First-principles data

Calculations on Fm-3m BaF2(111) on P2/c YTaO4(010) with r2SCAN+rVV10 with HSE06 band edges yield a VBO (BaF2 − YTaO4) of -1.61 eV and a CBO (BaF2 − YTaO4) of 1.59 eV.

Calculations on Ge/GaAs0.5Sb0.5 on GaAs0.8125Sb0.1875(110) with HSE06 + spin-orbit coupling yield a VBO (Ge − GaAs0.5Sb0.5) of 0.0821 eV, a computed Eg(Ge) of 0.429 eV and a computed Eg(GaAs0.5Sb0.5) of 0.843 eV.